1. TaTi4C5 (R-3m): PET-MAD-S 1.6 (machine-learned potential) average volume per atom 10.4 Å^3/atom
2. BiSbTe4 (P-6m2): rev-vdW-DF2 heat of formation 0.06 eV/atom
3. Cr2W2O9 (Fddd): PBE+U maximum spin magnetic moment on a single atom 2.860 μ_B
4. LiInC12 (P6/mmm): r²SCAN (remark: doubtful: it relaxed to a cell whose proportions differ from the given one's by over 8%) theoretical band-gap energy 0.00 eV
5. NiCu2 (Fm-3m): GGA-PBE bulk modulus 117 GPa
6. SnSiO4 (I41md): DFT-LDA mass per unit volume 5.945 g/cm³, mean NN distance 1.803 Å, a-axis length 6.322 Å, unit cell dimension c 5.893 Å, average distance from the Sn site to its 6 nearest neighbors 2.020 Å
7. In3As2Sb (P2/m): rev-vdW-DF2 (remark: doubtful: it includes the strain energy of another functional's geometry) heat of formation -0.01 eV/atom
8. AlGaB2P4 (P-42m): MACE-MPA-0 (machine-learned potential) average volume per atom 15.7 Å^3/atom
9. Sc3InAlN5 (I4mm), ε_biax = +2% in the (110) plane: GGA-PBEsol average volume per atom 11.3 Å^3/atom
10. HgBa2Ca2Cu3O8 (P4/mmm), uniaxial ε_[100] = +2.4%, ε⊥ = 0: optB88-vdW (remark: doubtful) N(E) within ~0.4 eV of EF 0.152 states/eV per atom
11. ZnSiAsSb (R3m), ε_biax = +0.5% in the (0001) plane: SevenNet-l3i5 (machine-learned potential) strain-induced change in total energy 0.260 meV atom⁻¹, direction-averaged in-plane stress σip (positive for tension) 0.334 GPa
12. Cd3Y2In3 (P-6m2): PW91 average volume per atom 27.5 Å^3/atom
13. ordered MgSe0.75Te0.25 (Cm): SCAN theoretical lowest direct bandgap 2.632 eV
14. Ca2TiRuO6 (I4/m), keeping the Sr2TiRuO6 lattice: r²SCAN density of states at the Fermi level 0.253 states/eV per atom, near-EF spin polarization -100 %, maximum spin magnetic moment on a single atom 1.138 μ_B
15. Co3PO7 (R3m): r²SCAN maximum spin magnetic moment on a single atom 2.910 μ_B
16. ScYN2 (C2/m): PET-OMat-S (machine-learned potential) Hill shear modulus 126.3 GPa, VRH Young's modulus 302.9 GPa
17. Ga2Al2AsSb3 (Pm): GGA-PBEsol heat of formation -0.14 eV/atom
18. Cs2Pb2Br3I3 (Pmm2): GGA-PBE me* 0.26 mₑ
19. NiAs-type titanium arsenide, ε_biax = -0.8% in the (0001) plane: PET-MAD-S 1.6 (machine-learned potential) (remark: without LO-TO splitting) highest phonon wavenumber at q = 0 (without LO–TO splitting) 274 cm⁻¹
20. KO3Br (R3m), (0001) biaxial strain, ε∥ = -3%, ε⊥ = 0: GLLB-SC me* 0.88 mₑ
21. alpha-magnesium sulfate: GGA-PBEsol theoretical lowest direct bandgap 5.715 eV
22. HgGaS2 (P-6m2): r²SCAN+D3(BJ)-ATM+SOC heat of formation -0.33 eV/atom
23. orthorhombic SiS2 (Ibam): optB88-vdW lowest ω_opt(Γ) (< 0 if imaginary) 85.83 cm⁻¹
24. HgBi2TiO6 (P4mm): PBE+D3(BJ) theoretical band-gap energy 1.89 eV
25. cesium copper trichloride (CsCuCl3) (C2221): GGA-PBEsol me* 3.62 mₑ
26. OsIrSe4 (P2/m): DFT-LDA N(E) within ~0.2 eV of EF 1.006 states/eV per atom
27. Ge2As2Te5 (P-3m1), +1.2% biaxial strain in the (0001) plane: rVV10 (remark: without LO-TO splitting) highest phonon wavenumber at q = 0 (without LO–TO splitting) 171 cm⁻¹
28. MoCoP2 (P-3m1): DFT-LDA N(E) within ~0.2 eV of EF 0.555 states/eV per atom, average electron speed at the Fermi level 3.900 10⁵ m/s
29. H2PbO2 (Cm): HSE06@PBE theoretical lowest direct bandgap 3.592 eV
30. 10H-zinc sulfide, initialized in the P63mc phase: WC heat of formation -0.76 eV/atom; vs experimental value: ZnS (zinc blende, F-43m): formation enthalpy = -1.07 eV/atom (298 K)
31. YScInN3 (I4mm), ε_biax = -2% in the (100) plane: GGA-PBEsol theoretical lowest direct bandgap 0.425 eV
32. MgCdHF3 (Cmcm): GGA-PBEsol maximum first-shell bond length around hydrogen 1.780 Å